DFT results

| Crystal | System | Method | Remark | Result |
|---|---|---|---|---|
| B + Rb system (two neutral atoms in free space) | lowest electronic state found, head-on collision, by centre-of-mass energy | scalar-relativistic CCSD(T) | not checked against measurements | distance of closest approach (at 1 eV) 1.984 Å; distance of closest approach (at 3 eV) 1.739 Å; distance of closest approach (at 10 eV) 1.385 Å; distance of closest approach (at 30 eV) 1.101 Å; distance of closest approach (at 100 eV) 0.819 Å; distance of closest approach (at 300 eV) 0.572 Å |
| an isolated pair of neutral He and In atoms | lowest electronic state found, head-on collision, by centre-of-mass energy | scalar-relativistic LDA | not checked against measurements | distance of closest approach (at 1000 eV) 0.2807 Å; distance of closest approach (at 3000 eV) 0.1587 Å |
| Cu + W system (two neutral atoms in free space) | lowest electronic state found, head-on collision, by centre-of-mass energy | scalar-relativistic ωB97M-V | not checked against measurements; lacks spin-orbit coupling, which matters here | distance of closest approach (at 1 eV) 1.863 Å; distance of closest approach (at 3 eV) 1.753 Å; distance of closest approach (at 10 eV) 1.552 Å; distance of closest approach (at 30 eV) 1.327 Å; distance of closest approach (at 100 eV) 1.078 Å |
| K + Ru system (two neutral atoms in free space) | lowest electronic state found, head-on collision, by centre-of-mass energy | scalar-relativistic CCSD(T) | not checked against measurements | distance of closest approach (at 1 eV) 2.020 Å; distance of closest approach (at 10 eV) 1.544 Å; distance of closest approach (at 30 eV) 1.308 Å; distance of closest approach (at 100 eV) 1.030 Å; distance of closest approach (at 300 eV) 0.804 Å; distance of closest approach (at 1000 eV) 0.571 Å |
| an isolated pair of neutral Li and K atoms | lowest electronic state found, head-on collision, by centre-of-mass energy | scalar-relativistic CCSD(T) | not checked against measurements | distance of closest approach (at 1 eV) 1.978 Å; distance of closest approach (at 3 eV) 1.618 Å; distance of closest approach (at 10 eV) 1.258 Å; distance of closest approach (at 30 eV) 0.966 Å; distance of closest approach (at 100 eV) 0.639 Å; distance of closest approach (at 300 eV) 0.4179 Å |
| an isolated pair of neutral O and Tc atoms | lowest electronic state found, head-on collision, by centre-of-mass energy | scalar-relativistic Hartree-Fock | not checked against measurements | distance of closest approach (at 1000 eV) 0.4405 Å; distance of closest approach (at 3000 eV) 0.2874 Å |
| an isolated pair of neutral Cr and Sr atoms | lowest electronic state found, head-on collision, by centre-of-mass energy | scalar-relativistic r2SCAN | not checked against measurements | distance of closest approach (at 1 eV) 2.296 Å; distance of closest approach (at 3 eV) 1.929 Å; distance of closest approach (at 10 eV) 1.582 Å; distance of closest approach (at 30 eV) 1.315 Å; distance of closest approach (at 100 eV) 1.039 Å; distance of closest approach (at 300 eV) 0.806 Å |
| an isolated pair of neutral K and Y atoms | lowest electronic state found, head-on collision, by centre-of-mass energy | scalar-relativistic r2SCAN | not checked against measurements | distance of closest approach (at 1 eV) 2.404 Å; distance of closest approach (at 3 eV) 2.099 Å; distance of closest approach (at 10 eV) 1.748 Å; distance of closest approach (at 30 eV) 1.423 Å; distance of closest approach (at 100 eV) 1.085 Å; distance of closest approach (at 300 eV) 0.815 Å |
| Zr + In system (two neutral atoms in free space) | lowest electronic state found, head-on collision, by centre-of-mass energy | scalar-relativistic ωB97M-V | not checked against measurements | distance of closest approach (at 1000 eV) 0.695 Å; distance of closest approach (at 3000 eV) 0.4907 Å |
| Pd + Bi system (two neutral atoms in free space) | lowest electronic state found, head-on collision, by centre-of-mass energy | scalar-relativistic PBE0 | not checked against measurements | distance of closest approach (at 300 eV) 1.018 Å; distance of closest approach (at 1000 eV) 0.763 Å; distance of closest approach (at 3000 eV) 0.560 Å |
| W + Pt system (two neutral atoms in free space) | lowest electronic state found, head-on collision, by centre-of-mass energy | scalar-relativistic LDA | not checked against measurements | distance of closest approach (at 300 eV) 0.995 Å; distance of closest approach (at 1000 eV) 0.768 Å; distance of closest approach (at 3000 eV) 0.583 Å |
| Tc + Ta system (two neutral atoms in free space) | lowest electronic state found, head-on collision, by centre-of-mass energy | scalar-relativistic ωB97M-V | not checked against measurements; lacks spin-orbit coupling, which matters here | distance of closest approach (at 1 eV) 1.641 Å; distance of closest approach (at 3 eV) 1.596 Å; distance of closest approach (at 10 eV) 1.496 Å; distance of closest approach (at 30 eV) 1.349 Å; distance of closest approach (at 100 eV) 1.140 Å |
| an isolated pair of neutral Y and Ba atoms | lowest electronic state found, head-on collision, by centre-of-mass energy | scalar-relativistic Hartree-Fock | not checked against measurements | distance of closest approach (at 1000 eV) 0.710 Å; distance of closest approach (at 3000 eV) 0.504 Å |
| an isolated pair of neutral B atoms | lowest electronic state found, head-on collision, by centre-of-mass energy | scalar-relativistic MP2 | not checked against measurements | distance of closest approach (at 1 eV) 1.148 Å; distance of closest approach (at 3 eV) 1.091 Å; distance of closest approach (at 10 eV) 0.957 Å; distance of closest approach (at 30 eV) 0.731 Å; distance of closest approach (at 100 eV) 0.4665 Å; distance of closest approach (at 300 eV) 0.2989 Å |
| Li + Zr system (two neutral atoms in free space) | lowest electronic state found, head-on collision, by centre-of-mass energy | scalar-relativistic LDA | not checked against measurements | distance of closest approach (at 1000 eV) 0.310 Å; distance of closest approach (at 3000 eV) 0.1782 Å |
| Zn + Mo system (two neutral atoms in free space) | lowest electronic state found, head-on collision, by centre-of-mass energy | scalar-relativistic MP2 | not checked against measurements | distance of closest approach (at 1 eV) 2.124 Å; distance of closest approach (at 3 eV) 1.925 Å; distance of closest approach (at 10 eV) 1.642 Å; distance of closest approach (at 30 eV) 1.350 Å; distance of closest approach (at 100 eV) 1.065 Å; distance of closest approach (at 300 eV) 0.825 Å |
| Co + Xe system (two neutral atoms in free space) | lowest electronic state found, head-on collision, by centre-of-mass energy | scalar-relativistic MP2 | not checked against measurements; less sure, as one determinant describes the pair poorly; far from CCSD(T), as second order isn't enough | distance of closest approach (at 3 eV) 1.813 Å |
| an isolated pair of neutral Rh and Hf atoms | lowest electronic state found, head-on collision, by centre-of-mass energy | scalar-relativistic MP2 | not checked against measurements; lacks spin-orbit coupling, which matters here; far from CCSD(T), as second order isn't enough | distance of closest approach (at 1 eV) 1.601 Å; distance of closest approach (at 3 eV) 1.568 Å; distance of closest approach (at 10 eV) 1.484 Å; distance of closest approach (at 30 eV) 1.346 Å |
| Ti + Zn system (two neutral atoms in free space) | lowest electronic state found, head-on collision, by centre-of-mass energy | scalar-relativistic CCSD(T) | not checked against measurements | distance of closest approach (at 1 eV) 2.232 Å; distance of closest approach (at 3 eV) 1.903 Å; distance of closest approach (at 10 eV) 1.556 Å; distance of closest approach (at 30 eV) 1.257 Å; distance of closest approach (at 100 eV) 0.968 Å; distance of closest approach (at 300 eV) 0.728 Å |
| Li + N system (two neutral atoms in free space) | lowest electronic state found, head-on collision, by centre-of-mass energy | scalar-relativistic Hartree-Fock | not checked against measurements | distance of closest approach (at 1 eV) 1.413 Å; distance of closest approach (at 3 eV) 1.237 Å; distance of closest approach (at 10 eV) 0.978 Å; distance of closest approach (at 30 eV) 0.658 Å; distance of closest approach (at 100 eV) 0.4252 Å; distance of closest approach (at 300 eV) 0.2755 Å |
| Co + As system (two neutral atoms in free space) | lowest electronic state found, head-on collision, by centre-of-mass energy | scalar-relativistic r2SCAN | not checked against measurements | distance of closest approach (at 300 eV) 0.782 Å; distance of closest approach (at 1000 eV) 0.555 Å; distance of closest approach (at 3000 eV) 0.3894 Å |
| an isolated pair of neutral Ne and Sc atoms | lowest electronic state found, head-on collision, by centre-of-mass energy | scalar-relativistic PBE0 | not checked against measurements | distance of closest approach (at 1000 eV) 0.3942 Å; distance of closest approach (at 3000 eV) 0.2409 Å |
| Kr + Tl system (two neutral atoms in free space) | lowest electronic state found, head-on collision, by centre-of-mass energy | scalar-relativistic LDA | not checked against measurements; lacks spin-orbit coupling, which matters here | distance of closest approach (at 1 eV) 2.432 Å; distance of closest approach (at 3 eV) 2.169 Å; distance of closest approach (at 10 eV) 1.843 Å; distance of closest approach (at 30 eV) 1.541 Å; distance of closest approach (at 100 eV) 1.224 Å |
| Ne + In system (two neutral atoms in free space) | lowest electronic state found, head-on collision, by centre-of-mass energy | scalar-relativistic r2SCAN | not checked against measurements | distance of closest approach (at 1 eV) 2.064 Å; distance of closest approach (at 3 eV) 1.776 Å; distance of closest approach (at 10 eV) 1.483 Å; distance of closest approach (at 30 eV) 1.236 Å; distance of closest approach (at 100 eV) 0.971 Å; distance of closest approach (at 300 eV) 0.719 Å |
| Tc + Ir system (two neutral atoms in free space) | lowest electronic state found, head-on collision, by centre-of-mass energy | scalar-relativistic CCSD(T) | not checked against measurements; lacks spin-orbit coupling, which matters here; less sure, as one determinant describes the pair poorly | distance of closest approach (at 1 eV) 1.714 Å; distance of closest approach (at 3 eV) 1.663 Å |
| Ar + Cu system (two neutral atoms in free space) | lowest electronic state found, head-on collision, by centre-of-mass energy | scalar-relativistic r2SCAN | not checked against measurements | distance of closest approach (at 1 eV) 1.906 Å; distance of closest approach (at 3 eV) 1.680 Å; distance of closest approach (at 10 eV) 1.430 Å; distance of closest approach (at 30 eV) 1.191 Å; distance of closest approach (at 100 eV) 0.917 Å; distance of closest approach (at 300 eV) 0.700 Å |
| Co + Y system (two neutral atoms in free space) | lowest electronic state found, head-on collision, by centre-of-mass energy | scalar-relativistic CCSD(T) | not checked against measurements | distance of closest approach (at 100 eV) 0.996 Å; distance of closest approach (at 300 eV) 0.796 Å; distance of closest approach (at 1000 eV) 0.592 Å; distance of closest approach (at 3000 eV) 0.4113 Å |
| Si + Sb system (two neutral atoms in free space) | lowest electronic state found, head-on collision, by centre-of-mass energy | scalar-relativistic Hartree-Fock | not checked against measurements; the basis may hold a barely bound electron too tightly | distance of closest approach (at 3000 eV) 0.3739 Å |
| an isolated pair of neutral As and Tc atoms | lowest electronic state found, head-on collision, by centre-of-mass energy | scalar-relativistic ωB97M-V | not checked against measurements | distance of closest approach (at 1000 eV) 0.623 Å; distance of closest approach (at 3000 eV) 0.4499 Å |
| an isolated pair of neutral Br and Sn atoms | lowest electronic state found, head-on collision, by centre-of-mass energy | scalar-relativistic r2SCAN | not checked against measurements | distance of closest approach (at 1 eV) 1.913 Å; distance of closest approach (at 3 eV) 1.840 Å; distance of closest approach (at 10 eV) 1.677 Å; distance of closest approach (at 30 eV) 1.455 Å; distance of closest approach (at 100 eV) 1.165 Å; distance of closest approach (at 300 eV) 0.917 Å |
| Zr + Nb system (two neutral atoms in free space) | lowest electronic state found, head-on collision, by centre-of-mass energy | scalar-relativistic CCSD(T) | not checked against measurements | distance of closest approach (at 1 eV) 1.708 Å; distance of closest approach (at 3 eV) 1.656 Å; distance of closest approach (at 10 eV) 1.537 Å; distance of closest approach (at 30 eV) 1.368 Å; distance of closest approach (at 100 eV) 1.135 Å; distance of closest approach (at 300 eV) 0.907 Å |
| an isolated pair of neutral Tc atoms | lowest electronic state found, head-on collision, by centre-of-mass energy | scalar-relativistic r2SCAN | not checked against measurements; r2SCAN's free Tc atom has a configuration that isn't the lowest in CCSD(T) | distance of closest approach (at 1 eV) 1.625 Å; distance of closest approach (at 3 eV) 1.575 Å; distance of closest approach (at 10 eV) 1.470 Å; distance of closest approach (at 30 eV) 1.319 Å; distance of closest approach (at 100 eV) 1.109 Å; distance of closest approach (at 300 eV) 0.903 Å |